## Σ3 (112)[1-10] symmetric tilt CSL boundary in CsCl-type RhAl with Al substituted by Si, solute coverage of one atom per 0.87 nm²
PBEsol results
remark: not checked against measurements
E_seg,min (from a substitutional site in bulk RhAl, negative if bound): -0.34 eV